Calculated properties

With r²SCAN with the gap of HSE06, with independent particles, we obtain for La3BiO6 (R-3) (gap: own, wavelength: 532, height: 106) a highest principal refractive index at 532 nm of 2.18.

With r²SCAN with the gap of G0W0@r²SCAN, with independent particles, we obtain for SrMg2As2 (P-3m1) (gap: G0W0, wavelength: 532, height: 106) a highest principal refractive index at 532 nm of 3.06.